Crystal; System; Method; Remark; Dissociation energy (T = 0 K) [eV]
breakup of the free negative ion SnFBr⁻ into SnF and Br⁻ fragments; -; ωB97M-V//ωB97X-D3(BJ); not checked against measurements; 1.58
the gas-phase dissociation WO2(NEtMe)2⁺ → WO2(NEtMe) + NEtMe⁺ (rearranged); -; ωB97M-V//ωB97X-D3(BJ); not checked against measurements; 0.93
Mo(CO)4 + C2H4⁺ product channel in the gas-phase dissociation of Mo(C2H4)(CO)4⁺; -; ωB97M-V//ωB97X-D3(BJ); "not checked against measurements; far from the other functionals"; 4.11
breakup of the free negative ion PHF⁻ into PF and H⁻ fragments; -; ωB97M-V//ωB97X-D3(BJ); not checked against measurements; 3.40
the gas-phase dissociation InMe3(CO)⁺ → InMe3 + CO⁺; -; ωB97M-V//ωB97X-D3(BJ); not checked against measurements; 6.48
removal of one neutral bromine atom from IrCl2Br2⁺ in vacuum to leave IrCl2Br⁺; -; ωB97M-V//ωB97X-D3(BJ); "not checked against measurements; a ground state's spin is unsure"; 2.01
gas-phase dissociation AlCl(OEt)⁺ → Al(OEt)⁺ + Cl; -; ωB97M-V//ωB97X-D3(BJ); not checked against measurements; 4.51
removal of one neutral hydrogen atom from Si2H4⁺ in vacuum to leave Si2H3⁺; parent molecule: disilene; ωB97M-V//ωB97X-D3(BJ); not checked against measurements; 2.77
gas-phase dissociation InMe(nPr)⁻ → In(nPr) + CH3⁻; -; ωB97M-V//ωB97X-D3(BJ); not checked against measurements; 2.37
gas-phase reaction CH2SiH3⁻ → SiH3 + CH2⁻; parent molecule: silylmethyl radical; ωB97M-V//ωB97X-D3(BJ); not checked against measurements; 4.59
gas-phase dissociation SiMe2F⁻ → SiMeF⁻ + CH3; -; ωB97M-V//ωB97X-D3(BJ); not checked against measurements; 3.18
Hf(O)H2⁺(g) dissociating from its rearranged geometry to HfH2⁺(g) and O(g); -; ωB97M-V//ωB97X-D3(BJ); not checked against measurements; 7.53